Computed values

Calculations on C11H12N2O9 (P-1) with r²SCAN + spin-orbit coupling yield a valence spin splitting of 0.00 meV, a valence spin splitting coefficient α of 0.00 eV Å, a conduction spin splitting of 0.00 meV and a conduction spin splitting coefficient α of 0.00 eV Å. With r²SCAN + spin-orbit coupling, we obtain for Bi2Ge3Te6 (R-3m) a valence spin splitting of 0.00 meV, a valence spin splitting coefficient α of 0.00 eV Å, a conduction spin splitting of 0.00 meV and a conduction spin splitting coefficient α of 0.00 eV Å. Calculations on C2H6N8O3Pb (P21/c) with r²SCAN + spin-orbit coupling yield a valence spin splitting of 0.00 meV, a valence spin splitting coefficient α of 0.00 eV Å, a conduction spin splitting of 0.00 meV and a conduction spin splitting coefficient α of 0.00 eV Å. With r²SCAN + spin-orbit coupling, we obtain for BaLu6Ge7O24 (P21/m) a valence spin splitting of 0.00 meV, a valence spin splitting coefficient α of 0.00 eV Å, a conduction spin splitting of 0.00 meV and a conduction spin splitting coefficient α of 0.00 eV Å. Calculations on ZnInGaTeS3 (P1) with r²SCAN + spin-orbit coupling yield a valence spin splitting of 10 meV, a valence spin splitting coefficient α of 0.21 eV Å, a conduction spin splitting of 7 meV and a conduction spin splitting coefficient α of 0.31 eV Å. With r²SCAN + spin-orbit coupling, we obtain for BaSrCl4 (R-3m) a valence spin splitting of 0.00 meV, a valence spin splitting coefficient α of 0.00 eV Å, a conduction spin splitting of 0.00 meV and a conduction spin splitting coefficient α of 0.00 eV Å. With r²SCAN + spin-orbit coupling, we obtain for C8H9NO9Zn (P-1) a valence spin splitting of 0.00 meV, a valence spin splitting coefficient α of 0.00 eV Å, a conduction spin splitting of 0.00 meV and a conduction spin splitting coefficient α of 0.00 eV Å. Calculations on Ba2OS (Pnma) with r²SCAN + spin-orbit coupling yield a valence spin splitting of 0.00 meV, a valence spin splitting coefficient α of 0.00 eV Å, a conduction spin splitting of 0.00 meV and a conduction spin splitting coefficient α of 0.00 eV Å. With r²SCAN + spin-orbit coupling, we obtain for LuH2Br (R-3m) a valence spin splitting of 0.00 meV, a valence spin splitting coefficient α of 0.00 eV Å, a conduction spin splitting of 0.00 meV and a conduction spin splitting coefficient α of 0.00 eV Å. Calculations on anti-Ruddlesden–Popper Ba4As2O with r²SCAN + spin-orbit coupling yield a valence spin splitting of 0.00 meV, a valence spin splitting coefficient α of 0.00 eV Å, a conduction spin splitting of 0.00 meV and a conduction spin splitting coefficient α of 0.00 eV Å. With r²SCAN + spin-orbit coupling, we obtain for Ag2Zr3OF12 (R-3m) a valence spin splitting of 0.00 meV, a valence spin splitting coefficient α of 0.00 eV Å, a conduction spin splitting of 0.00 meV and a conduction spin splitting coefficient α of 0.00 eV Å. With r²SCAN + spin-orbit coupling, we obtain for C16H12N2O2 (P-1) a valence spin splitting of 0.00 meV, a valence spin splitting coefficient α of 0.00 eV Å, a conduction spin splitting of 0.00 meV and a conduction spin splitting coefficient α of 0.00 eV Å. Calculations on CsHgNbCl6 (P312) with r²SCAN + spin-orbit coupling yield a valence spin splitting of 4 meV, a conduction spin splitting of 29 meV and a conduction spin splitting coefficient α of 0.17 eV Å. Calculations on KBe2InF8 (C2/m) with r²SCAN + spin-orbit coupling yield a valence spin splitting of 0.00 meV, a valence spin splitting coefficient α of 0.00 eV Å, a conduction spin splitting of 0.00 meV and a conduction spin splitting coefficient α of 0.00 eV Å. Calculations on Ba3MgSn2 (Ibam) with r²SCAN + spin-orbit coupling yield a valence spin splitting of 0.00 meV, a valence spin splitting coefficient α of 0.00 eV Å, a conduction spin splitting of 0.00 meV and a conduction spin splitting coefficient α of 0.00 eV Å. With r²SCAN + spin-orbit coupling, we obtain for In(HF2)F2 (C2/c) a valence spin splitting of 0.00 meV, a valence spin splitting coefficient α of 0.00 eV Å, a conduction spin splitting of 0.00 meV and a conduction spin splitting coefficient α of 0.00 eV Å. With r²SCAN + spin-orbit coupling, we obtain for KTl2PO4 (Pmn21) a valence spin splitting of 0.00 meV, a valence spin splitting coefficient α of 0.11 eV Å, a conduction spin splitting of 0.00 meV and a conduction spin splitting coefficient α of 0.20 eV Å. With r²SCAN + spin-orbit coupling, we obtain for ZnGeO3 (Pmma) a valence spin splitting of 0.00 meV, a valence spin splitting coefficient α of 0.00 eV Å, a conduction spin splitting of 0.00 meV and a conduction spin splitting coefficient α of 0.00 eV Å. With r²SCAN + spin-orbit coupling, we obtain for NaPbSI (R3m) a valence spin splitting of 22 meV, a conduction spin splitting of 250 meV and a conduction spin splitting coefficient α of 1.6 eV Å. Calculations on KNaTeO4 (P21/m) with r²SCAN + spin-orbit coupling yield a valence spin splitting of 0.00 meV, a valence spin splitting coefficient α of 0.00 eV Å, a conduction spin splitting of 0.00 meV and a conduction spin splitting coefficient α of 0.00 eV Å. Calculations on Na4MoO2N2 (P-1) with r²SCAN + spin-orbit coupling yield a valence spin splitting of 0.00 meV, a valence spin splitting coefficient α of 0.00 eV Å, a conduction spin splitting of 0.00 meV and a conduction spin splitting coefficient α of 0.00 eV Å. With r²SCAN + spin-orbit coupling, we obtain for NaMgTeI (P3m1) a valence spin splitting of 0.00 meV, a conduction spin splitting of 0.00 meV and a conduction spin splitting coefficient α of 0.10 eV Å. Calculations on RbTlGeO2S (P-1) with r²SCAN + spin-orbit coupling yield a valence spin splitting of 0.00 meV, a valence spin splitting coefficient α of 0.00 eV Å, a conduction spin splitting of 0.00 meV and a conduction spin splitting coefficient α of 0.00 eV Å. With r²SCAN + spin-orbit coupling, we obtain for Ba6BiSb2As (P21/c) a valence spin splitting of 0.00 meV, a valence spin splitting coefficient α of 0.00 eV Å, a conduction spin splitting of 0.00 meV and a conduction spin splitting coefficient α of 0.00 eV Å. Calculations on YAgSe2 (Cm) with r²SCAN + spin-orbit coupling yield a valence spin splitting of 1 meV, a conduction spin splitting of 0.00 meV and a conduction spin splitting coefficient α of 0.05 eV Å. With r²SCAN + spin-orbit coupling, we obtain for KNa2PO2S2 (C2) a valence spin splitting of 0.00 meV and a conduction spin splitting of 0.00 meV. Calculations on Ti2RhIrAs2 (Pm) with r²SCAN + spin-orbit coupling yield a valence spin splitting of 0.00 meV and a conduction spin splitting of 0.00 meV. With r²SCAN + spin-orbit coupling, we obtain for SrMg(CO3)2 (R-3) a valence spin splitting of 0.00 meV, a valence spin splitting coefficient α of 0.00 eV Å, a conduction spin splitting of 0.00 meV and a conduction spin splitting coefficient α of 0.00 eV Å. With r²SCAN + spin-orbit coupling, we obtain for Rb3ScS3 (C2/m) a valence spin splitting of 0.00 meV, a valence spin splitting coefficient α of 0.00 eV Å, a conduction spin splitting of 0.00 meV and a conduction spin splitting coefficient α of 0.00 eV Å. With r²SCAN + spin-orbit coupling, we obtain for NaPH (P1) a valence spin splitting of 3 meV and a conduction spin splitting of 3 meV. With r²SCAN + spin-orbit coupling, we obtain for LiCu2AsS4 (I-42m) a valence spin splitting of 0.00 meV, a valence spin splitting coefficient α of 0.08 eV Å and a conduction spin splitting of 0.00 meV. With r²SCAN + spin-orbit coupling, we obtain for C13H11Br2NO3S2 (P-1) a valence spin splitting of 0.00 meV, a valence spin splitting coefficient α of 0.00 eV Å, a conduction spin splitting of 0.00 meV and a conduction spin splitting coefficient α of 0.00 eV Å.